Calculated properties

Calculations on SnTaSSe3 [P3m1] with rVV10 yield a formation enthalpy of -0.43 eV per atom.